Calculated properties

According to r²SCAN+D3(BJ)-ATM+SOC, InGaAl2N4 (P-6m2) (under 4 GPa pressure) has a CBM effective mass of 0.20 m₀.

At the PBE+D3(BJ) level, ordered Ga0.625Al0.375Se (P3m1) shows a CBM effective mass of 0.49 m₀.

At the WC level, ordered Si0.75Ge0.25O2 (C2) shows a CBM effective mass of 0.61 m₀.

According to PBE, InAlO3 (R-3c) has a CBM effective mass of 0.28 m₀.

According to rSCAN, ordered Sn0.2Si0.8C (P3m1) (+3% uniaxial deformation along [11-20]) has a CBM effective mass of 0.45 m₀.

At the PBEsol level, InGaAl4N6 (P3m1) shows a CBM effective mass of 0.29 m₀.

At the LDA level, WMoS2Se2 (P3m1) shows a CBM effective mass of 0.50 m₀.

At the r2SCAN level, Pb2SnTiO6 (P4mm) shows a CBM effective mass of 0.55 m₀.

According to revPBE+D3, BaCaSn2O6 (P4/mmm) has a CBM effective mass of 0.18 m₀.

At the PBE+D3 level, GaB3SbN3 (R3m) (remark: doubtful) shows a CBM effective mass of 1.00 m₀.

At the rSCAN level, PbAl2ZrO6 (I-42m) shows a CBM effective mass of 0.97 m₀.

In the lab, BaTiO3 (P4mm) shows an electron mass of 6.5 m_e. At the AM05 level, cubic perovskite BaTiO3 shows a CBM effective mass of 0.56 m₀.

According to r²SCAN+D3(BJ), CdMgSn2O6 (R3) has a CBM effective mass of 0.24 m₀.

At the PBEsol level, AuScSn2O6 (Pmm2) shows a CBM effective mass of 0.27 m₀.

At the PBE level, a sheet of CaH4ZnO4 (+1% biaxial strain in its plane) shows a CBM effective mass of 0.61 m₀.

At the GLLB-SC level, Li3Te4TaO12 (P1) ((001) in-plane biaxial strain of -0.75%) shows a CBM effective mass of 1.29 m₀.

According to PBE, Li2CdNb2O7 (I4/mmm) has a CBM effective mass of 0.45 m₀.

According to PBE, KLi2AuO2 (Ama2) has a CBM effective mass of 1.30 m₀.

At the PBEsol level, SrReH9 (P6_3/mmc) shows a CBM effective mass of 1.46 m₀.

At the PBEsol level, Ca3SiSe (Imma) ((001) in-plane biaxial strain of -1%) shows a CBM effective mass of 0.53 m₀.

At the LDA level, K2Sn2Se5 (C2/c) (under 3 GPa pressure) shows a CBM effective mass of 0.35 m₀.

According to rSCAN, Sc2InGaO6 (R3) has a CBM effective mass of 0.41 m₀.

At the LDA level, CdMnSe2 (Pm) (+3% biaxial strain in the (100) plane, other dimensions held) shows a CBM effective mass of 0.12 m₀.

Experimentally, GaN (F-43m) has an electron mass of 0.15 m_e (zincblende). According to r²SCAN+D4, zincblende GaN has a CBM effective mass of 0.18 m₀.

At the PBEsol level, Al3PAs2 (P3m1) (+0.5% biaxial strain in the (11-20) plane) (remark: doubtful) shows a CBM effective mass of 0.32 m₀.

At the PBE+D3(BJ) level, W3MoS8 (P-6m2) (at 6 GPa) shows a CBM effective mass of 0.46 m₀.

At the PBE+D3(BJ) level, Tl2Al2SSe3 (P3m1) (-2.4% uniaxial deformation along [1-100]) (remark: doubtful) shows a CBM effective mass of 0.11 m₀.

At the PBEsol level, HfZr2O6 (Immm) shows a CBM effective mass of 0.80 m₀.

At the optB88-vdW level, ZrSiC2 (P3m1) shows a CBM effective mass of 0.54 m₀.

At the PBEsol level, Li3SnC2 (Imm2) (remark: doubtful: the gap is so narrow that the bands may be inverted) shows a CBM effective mass of 0.86 m₀.

At the GLLB-SC level, Be2Zn2SeSTe2 (P3m1) (remark: doubtful) shows a CBM effective mass of 0.59 m₀.

At the GLLB-SC level, NaAlTe2 (I4/mcm) shows a CBM effective mass of 0.32 m₀.